Calculated properties

compound, system, functional, remark, energy (enthalpy) measured from the AbC AcB registry [meV per unit cell]
an antiparallel bilayer of HfS2 in AbC CbA stacking, "under a vertical pressure of 4 GPa, sites lettered from the bottom, anions in capitals", HSE06-D3(BJ) on r²SCAN+rVV10 geometries, "not checked against measurements; sensitive to the layer spacing, which this method didn't relax", 223.00